Computed values

Within DFT-PBEsol, In4BiSb3S12 (Pm) is found to have a mean high-frequency relative permittivity of 10.40 and a static refractive index n(0) averaged over directions of 3.226.